Calculated properties

formula, symmetry, theory, volume per atom [Å³ per atom]
Fe7Al12, P-1, DFT-PBEsol, 13